DFT results

Compound & Case & Functional & Remark & Result \\
\hline
unmodified RuAl (110) surface & ordered monolayer of the thiol C11H24OS (R-SH → RS* + ½ H2, R = 11-hydroxyundecyl), coverage 3.19 molecules nm⁻², 2 per surface cell & BEEF-vdW on rev-vdW-DF2 geometries & not checked against measurements; r2SCAN+rVV10's magnetism here may be an artefact & reaction energy per molecule (from the uncoated surface and the gas, negative if favourable) -2.35 eV; work function of the uncoated surface 4.91 eV \\
clean Ta(110) single-crystal surface & ordered monolayer of the amine C4H11N (R-NH2 → RNH2*, R = butyl), coverage 4.35 molecules nm⁻², 1 per surface cell & optB88-vdW on rev-vdW-DF2 geometries & not checked against measurements & reaction energy per molecule (from the uncoated surface and the gas, negative if favourable) -1.39 eV \\